Within HSE06 ΔSCF on r²SCAN geometries, a metal with a share of the trapped electrons at interstitial H (charge -1; with two electrons trapped on metals) in amorphous mixed oxide of indium, gallium and zinc in the atomic proportions 2:2:1 (remark: not checked against measurements; a learned potential made the glass; some sites may ionize in a larger cell; some sites aren't minima in HSE06; some sites include a lasting rearrangement of the glass; most sites are probably less stable than at charge +1) is found to have a 1σ spread of the In 3d core-level binding-energy shift over 40 sites where that atom is In of 0.26 eV.
Within HSE06-D3(BJ)//r²SCAN+rVV10, the etch step (*Ge)(*GeF)GeF2 + F(g) → (*Ge)GeF3 + *GeF• (F• breaking the Ge-Ge chain bond; once the site has reacted with 1 F2) on Ge(110) terminated with one F per outermost Ge atom (1.36 nm² surface cell) (remark: not checked against measurements) is found to have a product energy with respect to the separated reactants of -3.04 eV and a lowest reaction energy found among the sites, separated reactants to product of -3.08 eV.
Within r²SCAN on r²SCAN+rVV10 geometries, an O atom (bonded to Mo, and to Ti of the surface) of intact adsorbed MoOCl4 on pristine TiN (100) facet (areal coverage of 0.86 per square nanometer) (remark: partly dissociated, with a bond stretched by over 18%; may be in another magnetic state; may include a change of magnetic state) is found to have a QTAIM charge of O in the presence of the core hole, including the hole's charge of -0.70 e and a gain in QTAIM electron population of the adsorbate due to the core hole (exaggerates the charge transfer) of 0.82.
Within PBEsol on HSE06 geometries, Rh on Si's site in 3C-SiC (space group F-43m) (3C polytype, charge 0, spin 1/2, about C3v symmetry, nucleus: Si with 4 C at 1.86 to 1.89 Å, 3.1 Å from the atom with the most spin, mean of 3 alike) is found to have a net unpaired spin inside the atomic Voronoi polyhedron of 0.010 electrons.
Within a mean-field microkinetic model on optB88-vdW//rev-vdW-DF2 (worse than guessing on published processes), thermal ALD of Ni2Si on Ni-terminated δ-Ni2Si(100) (axes b < a < c) from NiCp(NO), then SiH3N(CH3)2 (doses: 10 Pa for 2 s then 100 Pa for 10 s, with 5 s purges) (remark: this model missed its lab check; the precursor already loosens a ligand as it lands; the model has no sink for the precursor's carbon, so any that stays limits growth; saturation is unsure, as dense layers rebuild the surface; no growth of Ni2Si, with solid SiC favoured; that may be false, as this functional puts deposition too far uphill) is found to have a net GPC (Ni, 400 °C) of 0.00 atoms/nm² and a net GPC (Si, 400 °C) of 0.00 atoms/nm².
Within r2SCAN, the O_P-O_P complex in cubic gallium phosphide (charge -2, C1 symmetry, local vibrational mode: the 3rd highest of 5, shared by the defect's O and O) (remark: the cell may be too small) is found to have a mode kinetic energy fraction on the defect O with the longer nearest-neighbor O–Ga distance of 0.73, a fractional contribution to the mode's kinetic energy from the defect oxygen atom whose nearest gallium neighbour is closer of 0.15, a fraction of the mode's kinetic energy on a Ga atom 1.98 Å from the defect's O atom of 0.03 and a θ from ⟨111⟩ of the displacement of the defect's O more distant from its nearest Ga of 9 degrees.
Within r²SCAN ΔSCF on r²SCAN+rVV10 geometries, a Mo atom (in Cl2MoO; bonded to O and 2 Cl, and to 4 Cu of the surface) of the adsorbed product of the step MoO2Cl2 → MoOCl2* + O* on bare Cu(111) (coverage 1.14 per nm²) (remark: not checked against measurements; not fully relaxed in its magnetic state; the product may have lower forms; less sure for a transition metal in a compound) is found to have a work-function-corrected Mo 3d5/2 BE shift (adsorbate-free surface Φ added) relative to Mo coordinated by 2 O and 2 Cl in gas-phase MoO2Cl2 of -5.84 eV, a Mo 3d5/2 core-level shift excluding final-state screening (vs. Mo coordinated to 2 O and 2 Cl in MoO2Cl2 gas, adsorbate-free substrate work function added) of -1.75 eV and a final-state (screening) part of the Mo 3d5/2 shift (relative to Mo bonded to 2 O and 2 Cl in gaseous MoO2Cl2, after adding the adsorbate-free surface's work function) of -4.09 eV.
Within HSE06 ΔSCF on r²SCAN geometries, the Y_Zr-Ti_Zr complex in baddeleyite (zirconia) (charge -1, atom: O with 1 Ti at 1.82 Å, 1 Zr at 2.18 Å and 1 Y at 2.26 Å, 1.8 Å from the defect) (remark: such values missed their lab check) is found to have an O 1s binding energy shift with respect to the corresponding site in the pristine bulk of -0.11 eV and an O 1s binding energy minus its site-averaged value in the defect-free lattice of -0.36 eV.
Within HISS, a V_S–H complex near the a-SiO2/1L-MoS2 interface (1.5 Å from interface 1, on the MoS2 monolayer side) (remark: one site in one model; not checked against measurements) is found to have a passivation reaction energy (negative if exothermic) exchanging atoms with H2 molecules at a Fermi level at mid-gap of monolayer MoS2 of -0.61 eV.
the reaction Ru(C6H6)(tmm)* + O* → Ru(CH2C(CH)CH2)(C6H6)* + OH* on Ru(0001) precovered with 10.1 O per nm² (1.59 nm² cell, tmm: trimethylenemethane) was studied in optB88-vdW//rev-vdW-DF2 (remark: the same calculation in rev-vdW-DF2 missed its lab check on clean surfaces' barriers; the clean surface's cell may differ in width), where its change in transition-state energy from the clean surface, with both energies relative to the gas equals 0.82 eV.
Within r²SCAN+rVV10, the reaction Cl* + H* → HCl(g) (recombinative desorption) at two bonded surface atoms (In-Cl and Sb-H) on otherwise clean InSb(110) surface (1.80 nm² surface cell) is found to have a Bader charge of the reacting Sb atom at the transition state of -0.34 e, a Bader charge of the reacting In atom at the transition state of 0.70 e, a Bader charge of the reacting H atom at the transition state of 0.03 e and a Bader charge of the reacting Cl atom at the transition state of -0.55 e.
The V_Be-B_Be complex in alpha-beryllium oxide (q = -1, point group Cs) was studied in RPBE at r²SCAN's lattice, where its smallest bond length r(B–O) at the defect centre equals 1.424 Å.
Within PBEsol ΔSCF on r²SCAN+rVV10 geometries, a Cl atom (in Cl3Ta; bonded to Ta; accepting an H bond from O; Cl-Ta 2.37 Å) of the adsorbed product of the step O-H* + O-TaCl4* → (O)2TaCl3* + HCl (earlier: TaCl5 binds at O-H and loses Cl as HCl) on a-SiO2 functionalized with OH at 4.1 groups/nm² (areal coverage of 0.69 per square nanometer) (remark: not checked against measurements; one small patch, and a learned potential made the glass; the surface is metastable, as it has a lower form; the product may have lower forms) is found to have an EB(Cl 2p3/2) minus mean EB of the 5 Cl bonded to Ta in gaseous TaCl5 of -1.12 eV.
The reaction O-H* + Nb(OEt)5 → O-Nb(OEt)4* + EtOH (first ligand exchange) on hydroxylated α-Al2O3(0001) (15.3 bridging OH nm⁻²) (1.37 nm² supercell) was studied in RPBE//r²SCAN+rVV10 (remark: r2SCAN+rVV10 missed its lab check on barriers), where its intrinsic activation energy (adsorbed state to transition state) equals 0.43 eV, its E(TS) − E(separated reactants) equals 1.17 eV and its transition-state energy relative to the adsorbed products equals 0.61 eV.
Within HSE06+rVV10 on r²SCAN+rVV10 geometries, GaSe monolayer, free-standing, with one top-side Se point vacancy and one Cs atom (adsorbed state reached from the upper face, periodic substrate layer of 63 atoms) is found to have an energy of the highest occupied state referenced to the atom-side vacuum level of -3.96 eV and an ε_LUMO relative to E_vac on the atom's side of -3.16 eV.
The ligand transfer F* + B(OCH3)3 → OCH3* + BF(OCH3)2, which hands OCH3 to a top Ga atom (originally bonded to 3 F and 2 O) on fluorinated β-Ga2O3(010), with 11.6 F per nm² (1.37 nm² cell) was studied in RPBE//r²SCAN+rVV10 (remark: r2SCAN+rVV10 missed its lab check on barriers; a higher saddle may lie on the way; a lower path may exist; the saddle may be that of another motion; the surface is metastable, as it has a lower form), where its barrier height measured from the adsorbed state equals 1.33 eV, its energy of the TS referenced to the separated reactants equals 1.19 eV, its ETS − E_products(ads) equals 0.05 eV and its effective activation energy Ea,eff (largest uphill climb from any state to a later one, desorption included) equals 1.33 eV.